Computed values

| Crystal | Case | Functional | Remark | Ca dopant segregation energy referenced to the mid-film position, negative for favorable segregation [eV per Ca] |
|---|---|---|---|---|
| substrate-free Hf0.5Zr0.5O2 film with a thickness of 6 cation layers, cut parallel to the (001) plane of the polar Pca21 crystal | P ∥ c, Hf/Zr layer-ordered, 1×2 supercell, passivated by 2 OH⁻ on the +P face and 2 H⁺ on the −P face, 1 Ca_Hf + 1 V_O per 53 Å², dopants in the top cation layer of the +P face | PBEsol on r2SCAN+rVV10 geometries | the same calculation in r2SCAN+rVV10 missed its lab check; includes a lasting rearrangement of the host; includes a rearrangement of a face with the dopants in the middle | -0.581 |
| substrate-free ZrO2 film with a thickness of 6 cation layers, cut parallel to the (100) plane of the polar Pca21 crystal | polar axis [001], bare (1×2) slab, 1 Ca on Zr sites and 1 oxygen vacancy per 51 Å², dopants in the 2nd cation layer | LDA on r2SCAN+rVV10 geometries | the same calculation in r2SCAN+rVV10 missed its lab check; the doped film is only metastable with the dopants in the middle; includes a rearrangement of a face with the dopants in the middle | -0.478 |
| unsupported w-ZnO(0001) film (P6_3mc, 7 cation layers) | 2×2 cell (36 Å²), OH⁻ on the +P face and H⁺ on the −P face, 2 each, 1 Ca-for-Zn substitution(s) in the outermost cation layer at the −P surface | one-shot HSE06 on r2SCAN+rVV10 orbitals and geometries | the same calculation in r2SCAN+rVV10 missed its lab check | -0.135 |